First-principles data

At the SCAN+rVV10 level, Hf_Cd in As4 Cd2 Ge1 (Pnma, orthorhombic) (site fraction 1/8) (remark: doubtful: it includes the strain energy of another functional's geometry) shows a substitutional energy of 0.11 eV.